DFT results

r²SCAN predicts that a Cu-on-Zn substitution next to a Na-on-Zn substitution in zinc oxide (charge state 0, Cs symmetry) has an average Na–O bond length over 4 bonds to the defect Na of 2.191 Å and a total spin magnetic moment of 2 μ_B.